First-principles data

r2SCAN+SOC gives a (010) surface slab of LaPt2GeSi (t_film ≈ 11 Å, surface ∥ parent {100}_tet, Sc replacing the outermost La) a work function of 4.6 eV.